DFT results

corundum (alumina), F–F defect pair (F_O–F_O), charge +1, spin 1/2, about C2 symmetry, nucleus: O with 4 Al at 1.85 to 2.00 Å, 3.64 Å from the atom with the most spin; r2SCAN on HSE06 geometries (remark: this charge is never the stable one; in a test radical the isotropic part was over 25% off the all-electron value); isotropic part of the ¹⁷O hyperfine tensor -13.5 MHz; ¹⁷O anisotropic hfi parameter (A∥ − a)/2 -1.43 MHz